Calculated properties

compound & symmetry & case & method & remark & result \\
\hline
HfZn$_3$Ga$_3$ & R-3m, rhombohedral & - & HSEsol & - & D(E) averaged from about 0.4 eV below to about 0.4 eV above E$_F$ 0.228 states/eV per atom; Voigt–Reuss–Hill shear modulus 54.28 GPa; Hill-averaged Young's modulus 135.5 GPa; elastic stiffness coefficient c$_{11}$ 200.1 GPa; elastic stiffness coefficient c$_{12}$ 58.00 GPa; elastic stiffness coefficient c$_{13}$ 34.17 GPa \\
In2PAs & P4/mmm & Ge substituting for As, 1 in 8 & r²SCAN+SOC & - & D(E) averaged from about 0.4 eV below to about 0.4 eV above E$_F$ 0.477 states/eV per atom \\
B20 NiSi & P213 & Cr substituting for Si, 1 in 16 & PBEsol & - & D(E) averaged from about 0.4 eV below to about 0.4 eV above E$_F$ 0.396 states/eV per atom; degree of spin polarisation around E$_F$ -4.39 %; cell spin magnetic moment 3.609 Bohr magnetons; largest atomic spin magnetic moment 2.760 Bohr magnetons \\
HfCo4Zn8 & C2/m & - & r2SCAN & - & D(E) averaged from about 0.4 eV below to about 0.4 eV above E$_F$ 0.467 states/eV per atom; degree of spin polarisation around E$_F$ -16.15 %; largest atomic spin magnetic moment 1.528 Bohr magnetons \\
UNi$_2$P$_2$ & I4/mmm, tetragonal & $\mathrm{Cu_{Ni}}$ defect, site fraction 1/10 & HSE06 & - & D(E) averaged from about 0.4 eV below to about 0.4 eV above E$_F$ 0.378 states/eV per atom; degree of spin polarisation around E$_F$ 10.24 %; cell spin magnetic moment 12.95 Bohr magnetons; largest atomic spin magnetic moment 2.028 Bohr magnetons \\
CsCuF$_3$ & I4/mcm, tetragonal & $\mathrm{Va_{Cu}}$[0] defect, 30-atom host supercell & LDA & - & D(E) averaged from about 0.4 eV below to about 0.4 eV above E$_F$ 0.285 states/eV per atom \\
TiNb$_2$Sn & P4$_2$/mmc, tetragonal & $\mathrm{Zr_{Nb}}$ defect, site fraction 1/16 & r2SCAN & - & D(E) averaged from about 0.4 eV below to about 0.4 eV above E$_F$ 1.172 states/eV per atom \\
ordered ScTe$_{0.5}$S$_{0.5}$ & P6$_3$/mmc, hexagonal & (11-20) facet, slab thickness = 9.5 Å & PBEsol & - & D(E) averaged from about 0.4 eV below to about 0.4 eV above E$_F$ 0.609 states/eV per atom \\
MgZr$_2$Ti & P4/mmm, tetragonal & - & PBEsol & - & D(E) averaged from about 0.4 eV below to about 0.4 eV above E$_F$ 0.927 states/eV per atom \\
Ta$_2$RuPt & I4/mmm, tetragonal & $\mathrm{Va_{Ta}}$[0] defect, 32-atom host supercell & PBEsol & - & D(E) averaged from about 0.4 eV below to about 0.4 eV above E$_F$ 0.735 states/eV per atom \\
YPt$_2$Al$_3$ & P-3m1, trigonal & - & TM & doubtful & D(E) averaged from about 0.4 eV below to about 0.4 eV above E$_F$ 0.383 states/eV per atom \\
ZrNbW4 & F-43m & neutral W vacancy, 24-atom cell & PBEsol & - & D(E) averaged from about 0.4 eV below to about 0.4 eV above E$_F$ 0.665 states/eV per atom \\